* K3Bi3HfS8 [R-3m]: r2SCAN+rVV10 density 4.85 g/cm3, signed distance to the hull of all other phases (positive above) 40 meV/atom, cohesive energy E_c 3.87 eV per atom
* Sr2Pd5Pt2CuSi8 [#5]: DFT (r2SCAN) density 7.17 g/cm3, signed distance to the hull of all other phases (positive above) 75 meV/atom, cohesive energy E_c 4.86 eV per atom, electronic DOS g(E_F) 0.31 per eV per atom
* Sr5V3O13 [P-6]: r2SCAN+U density 4.05 g/cm3, signed distance to the hull of all other phases (positive above) 10 meV/atom
* LiVMoS4 [#51]: DFT (r2SCAN) density 4.02 g/cm3, signed distance to the hull of all other phases (positive above) 19 meV/atom, cohesive energy E_c 4.57 eV per atom